Computed values

| Compound | System | Theory | Remark | Result |
|---|---|---|---|---|
| Zr solute at the Σ9(114)[1-10] STGB in bcc Mo | 1 solute atom per 0.84 nm² | DFT-PBEsol | the same calculation in r2SCAN missed its lab check | segregation energy at the most stable site, relative to a substitutional site in bulk Mo (negative = favorable segregation) -1.42 eV |
| gas-phase dissociative ionization e⁻ + As(OEt)2 → As(OEt) + OEt⁺ (rearranged) + 2 e⁻ | - | PBE0-D3(BJ)//ωB97X-D3(BJ) | not checked against measurements | thermodynamic energy threshold E_thr at 0 K 9.26 eV |
| Mo on W's site in free-standing monolayer 2H-WS2 | - | dielectric-dependent range-separated hybrid r2SCAN | - | ground-state charge for electron chemical potential at midgap 0.00 e; only stable charge state 0.00 e |
| isolated system of one neutral sodium atom and one neutral titanium atom | lowest state found, E(AB) − E(A) − E(B) | scalar-relativistic Hartree-Fock | not checked against measurements | E_int at R = 0.9 Å 89.79 eV; E_int at R = 1 Å 62.62 eV; E_int at R = 1.1 Å 42.70 eV; E_int at R = 1.2 Å 28.91 eV; E_int at R = 1.3 Å 19.48 eV; E_int at R = 1.4 Å 13.39 eV |